DFT results

Compound  System  Functional  Remark  Result
one Rh atom on free-standing monolayer 1H-MoTe2 with two Te vacancies, one in each face and as close as they can be  where it lands, in a periodic sheet of 61 atoms  HSE06+rVV10 on r2SCAN+rVV10 geometries  -  HOMO energy referenced to vacuum at the atom-bearing face -5.23 eV; lowest unoccupied eigenvalue aligned to the electrostatic vacuum potential on the atom's side -3.83 eV
Ta(NtBu)(NEt2)3 adsorbed on bare TiN(100)  not dissociated, surface concentration 0.56E14 cm-2  r2SCAN+rVV10  -  E_def,surf 0.75 eV; adsorbate distortion energy 2.89 eV; ΔE_int of the deformed adsorbate and slab -5.44 eV; ΔEc,nl on adsorption (nonlocal dispersion term) -1.67 eV
amorphous In-Ga-Zn oxide (In:Ga:Zn = 1:4:1)  H atom (nearest O at 0.995 and 2.49 Å; its O has Zn at 1.89 Å (which has 4 O), Ga at 2.03 Å (5 O), Ga at 2.29 Å (5 O)) at interstitial H (charge 0; as a hydroxyl; nearest metals Ga at 2.1 Å, Ga at 2.4 Å, Zn at 2.4 Å, Ga at 2.6 Å and Ga at 3.3 Å)  DFT-r2SCAN  a learned potential made the glass; it may ionize in a larger cell; this form is never the stable one in HSE06  integrated s spin density within the atom's PAW sphere -0.001 electrons
fluorinated α-Al2O3(1-102), with 8.2 terminal F and 8.2 bridging F per nm²  surface O atom (bonded to 4 Al; 3.5 Å below the surface's top heavy atom; one of 10 alike)  r2SCAN on r2SCAN+rVV10 geometries  the surface is metastable, as it has a lower form  atoms-in-molecules (AIM) charge on O in the ground state -1.66 e; Bader charge on O in the core-hole state, including the charge of the hole -0.95 e
amorphous SiO2 with a methylated surface, used as a model of SiOCH, having 2.8 Si-CH3 and 1.4 OH per square nanometer  MoOF4 adsorbed, supercell area 1.45 nm², p_gas = 10 Pa  transition-state theory on rev-vdW-DF2//r2SCAN+rVV10  not checked against measurements; one patch of a glass that a learned potential made; the slab may have a lower form  lg θeq for molecular adsorption at 250 °C, with no reactions considered -7.1
rutile GeO2  Al incorporated on the Ge sublattice, charge -1, atom: O with 2 Ge at 1.85 to 1.86 Å and 1 Al at 1.88 Å, 1.9 Å from the defect  HSE06 ΔSCF on r2SCAN geometries  such values missed their lab check  O 1s core-level binding energy shift from the defect-free crystal -0.73 eV
gas-phase dissociation SiH2(NsBu2) → SiH(NsBu2) + H  -  PBE0-D3(BJ)//ωB97X-D3(BJ)  not checked against measurements  BDE at 0 K 2.21 eV
tetragonal P42/nmc HfO2 with Mg substituting 3.12% of the cation sites and charge-compensating vacancies on 1.56% of the O sites  coherent with the (111) plane of the polar phase at +2% biaxial strain, in its own most stable orientation, one SQS supercell (Hf31MgO63)  DFT-PBEsol  not checked against measurements; the tetragonal cell is distorted, and is tetragonal only on average  ε∞ (mean) 5.00